At the DD-PBE0 on HSE06 geometries level, an O dopant on a N site adjacent to a C dopant on a N site in h-boron nitride (at the measured lattice, charge +1, spin 1/2, about Cs symmetry, nucleus: B with 2 N at 1.43 to 1.44 Å and 1 C at 1.51 Å, 1.51 Å from the atom with the most spin) shows an a_iso(¹¹B) of -19.5 MHz, an axial part b of the boron-11 hyperfine tensor (where A∥ = a + 2b) of -1.83 MHz, a boron-11 quadrupole coupling constant (QCC) of 4.16 MHz and a net unpaired spin inside the atomic Voronoi polyhedron of 0.028 electrons.
According to r2SCAN, a Ga atom (bonded to 4 O; 3.72 Å from the defect) at an O vacancy holding two H (charge 0; as two H on metals; the missing O was bonded to 1 Ga and 3 Zn; nearest metals Zn at 1.6 Å, Ga at 2.0 Å, Zn at 2.2 Å, Zn at 2.3 Å and Ga at 3.3 Å) in amorphous ternary oxide containing gallium and zinc in a mole ratio of 1 to 5 (remark: not checked against measurements; a learned potential made the glass; with the core hole its sign may differ) has an initial-state ΔBE(Ga 1s) vs. the Ga mean in the defect-free film of -0.18 eV and a Ga 1s binding energy shift in the initial-state approximation, relative to the same atom without the defect of -0.03 eV.
According to r2SCAN+rVV10, the reaction BCl3 → BCl2* + Cl* (dissociative adsorption) on bare α-Al2O3(0001) (1.37 nm² cell) (remark: the product has a lower form) has a B-O bond length of the newly formed bond in the product of 1.31 angstrom and a Cl-Al bond length of the newly formed bond in the product of 2.13 angstrom.
According to r2SCAN ΔSCF on r2SCAN+rVV10 geometries, a Cl atom (bonded to Ta; Cl-Ta 2.35 Å) of intact adsorbed TaCl5 on clean (010) face of orthorhombic NiSi (Pnma, shortest axis b) (θ = 0.89 nm⁻²) (remark: not checked against measurements; the thin slab distorts; the surface is metastable, as it has a lower form; at best metastable, as a reacted form is lower) has an initial-state part of the Cl 2p3/2 shift (relative to Cl bonded to Ta in gaseous TaCl5, a mean over 5 such atoms, after adding the adsorbate-free surface's work function) of -1.05 eV.
At the r2SCAN+rVV10 level, the band of the antisymmetric C-H stretch of CH3 bonded to N (the lower in wavenumber of 2 such; 7 modes per cell) at the reacting site after the step Mg-O-H* + Hf(NMe2)4 → Mg-O-Hf(NMe2)3* + HNMe2 (earlier: MgCp2 binds at O-H and loses Cp as CpH, then H2O replaces the grafted group's Cp with OH, releasing CpH) on hydroxylated (101) face of α-cristobalite SiO₂ with 4.9 OH nm⁻² present as single silanols (simulation cell of 1.6 nm²) (remark: such values missed their lab check in r2SCAN+rVV10; the product may have lower forms) shows a lowest harmonic frequency in the band of 2971 1/cm, an ω_harm (highest mode of the band) of 3007 1/cm, a ν̃_harm (E ⊥ surface) of 2988 1/cm and a harmonic vibrational wavenumber for polarisation in the surface plane of 2983 1/cm.
At the HSE06 level, a Pb dopant on a Si site in hafnium silicate (HfSiO₄) (I4₁/amd) (remark: spin-orbit coupling matters here, and is left out; the host's gap may be too narrow) shows a (0/2-) charge transition level above the VBM of 4.38 eV and a (0/2-) charge transition level below the CBM of 2.86 eV.
According to ωB97M-V//r2SCAN+rVV10, the etch step (*Si)Si(OH)3 + H2O(g) + H2O(g) → *SiH + H2O(g) + Si(OH)4(g) (H2O breaking the last Si-Si back bond, with a second H2O as the proton's relay; once the site has reacted with 2 H2O) on Si(100)-(2×1), with one H on each dimer atom (1.18 nm² cell) (remark: r2SCAN+rVV10 missed its lab check on barriers; a higher saddle may lie on the way; the saddle may be that of another motion) has an activation energy Ea, referenced to the adsorbed state of 1.28 eV, a transition-state energy vs. reactants at infinite separation of 0.33 eV and an energy barrier of the back reaction from the adsorbed products of 2.21 eV.
At the r2SCAN level, aluminum-doped ZrO₂, monoclinic P21/c polymorph, 12.5% cation-site substitution, 3.12% of O sites vacant as compensation (coherent with the (111) plane of the polar phase at +2% biaxial strain, in its own most stable orientation, one SQS supercell (Zr₂₈Al₄O₆₂)) (remark: not checked against measurements; the polar phase is strongly distorted) shows a relative energy with respect to the ferroelectric Pca2_1 film of 18.3 meV per formula unit.
At the r2SCAN+rVV10 level, the band of the rock of NH2 bonded to Hf and Si (mixed with the twist of NH2 bonded to Hf and Si; one mode per cell) at the reacting site before the step N-HfCl3* + N2H4 → N-HfCl2(NHNH2)* + HCl (earlier: HfCl4 binds at N-H and loses Cl as HCl) on β-Si₃N₄(0001) surface terminated with 6.0 NH₂ and 6.0 NH per nm² (simulation cell of 1.5 nm²) (remark: less sure, as it couples to atoms that were held) shows a relative weight of the specified vibration in the band of 40 %.
According to r2SCAN+rVV10 on r2SCAN geometries, an extra Mo atom in hydrogenated amorphous silicon carbonitride (SiCN:H) with 21% H (mean over cells' lowest sites) (remark: not checked against measurements; the glass is a bond-switching model; the guest binds to a flaw of the glass in some cells; inside a band) has a (4+/3+) charge transition level above the VBM of -0.98 eV.
At the ωB97M-V/SMD//B3LYP-D4 level, the saddle point for breaking the Ga-N bond of the Ga(OH)F(H₂O)-NHGa(OH)₂(H₂O) cluster (GaN model) by the OH⁻ anion in water (3 further explicit waters, etchant at 1 mol/L, hydrolysis; at this point: Ga-N breaks) shows a Ga-N Wiberg bond order (bond to the leaving group) of 0.10, an IAO charge on the central Ga atom of 1.36 e and a partial charge on the leaving nitrogen from intrinsic atomic orbital analysis of -0.99 e.
According to HSE06, interstitial Si near the interface of SiO2 on Si(001) (model 3) (host a-SiO₂, depth from interface 1: 1.0 Å, bonded neighbors: 3 O at q = +2, 1 H and 3 Si at q = 0) (remark: one site in one model; the defect moves or rebonds away from this site; this method missed its lab check) has an isotropic Si-29 hyperfine coupling constant of the atom with the largest spin density, charge state +1 of -534.4 MHz.